Compound, Space group, Case, Functional, γ_surf [J/m²]
double perovskite Mn2CrSbO6 (010) surface, -, "outermost layer 2 O, subsurface MnO", r2SCAN+U, 1.59
Y2FeCrO6 (111) surface, "P21/c, #14", "outermost layer O, subsurface 3 O", r2SCAN+U, 1.51